Calculated properties

La₂Pd₅Ga₃ (space group Ibam, orthorhombic) was studied in r²SCAN, where its net spin moment equals 0.0 μB per atom. Within r²SCAN, MnFeB₃ (space group Cmcm, orthorhombic) is found to have a ρ_calc of 6.04 g/cm3, a signed distance to the hull of all other phases (positive above) of 29 meV atom⁻¹, an energy of cohesion of 5.57 eV/atom and a density of states at the Fermi level of 0.25 per eV per atom. Within the study of doping limits (r2SCAN+rVV10, against HSE06's band edges), Rb₂Ca(CO₃)₂ (space group R3̄m, rhombohedral) is found to have an n-type Fermi-level pinning position below the conduction band edge of 2.17 eV and a p-type doping limit above the VBM of 0.08 eV. Within r²SCAN, the (10-10) surface of Zr4GaC3 (space group P63/mmc) is found to have a work function of 3.4 eV. PbC₂O₄ (space group C2/c, monoclinic) was studied in HSE, where its calculated energy gap equals 4.3 eV. Ba₄TiBi₄ (space group P4̄3n, cubic) was studied in r2SCAN+rVV10, where its net spin moment equals 0.0 μB per atom. Within r²SCAN, the (010) face of Cu₄Te₅Se (space group Pmmn, orthorhombic) is found to have a work function of 4.7 eV. Within r²SCAN, BaPdAl₄ (space group Pmma, orthorhombic) is found to have a ρ_calc of 4.43 g/cm3, a signed distance to the hull of all other phases (positive above) of 32 meV atom⁻¹, an energy of cohesion of 3.90 eV/atom and a density of states at the Fermi level of 0.26 per eV per atom. Within r2SCAN+rVV10, the (102) surface of MgAs4 (space group P41212) (remark: may be polar) is found to have a γ_surf of 0.8 J/m². Ra₄ZrRu₃O₁₂ (space group R3̄m, rhombohedral) was studied in r²SCAN, where its cell volume per atom equals 15 Å³/atom. Within r²SCAN, ThZr₂Fe₉ (space group R3̄m, rhombohedral) is found to have a maximum on-site magnetic moment of 2.63 μB, a magnetic polarization J of 1.18 T, an absolute spin polarisation at the Fermi level of 26 % and an energy gain of the FM state over the most stable alternative spin configuration of 103 meV per magnetic atom. Y₅Ir₂Au (space group I4/mcm, tetragonal) was studied in r²SCAN, where its net spin moment equals 0.0 μB per atom.